Crystal & Case & Theory & Remark & Number of free carriers per dopant in the host's bands \\
\hline
GaN (P63mc) with F on 1.39% of the N sites (6.1×10²⁰ cm⁻³) & periodic array of neutral dopants, at the undoped r2SCAN lattice, site symmetry m, no spin-orbit coupling & LAK on r2SCAN geometries & not checked against measurements; another form is close in energy, and other methods may prefer it; one dopant per cell can't show mixed charge states & 0.00 \\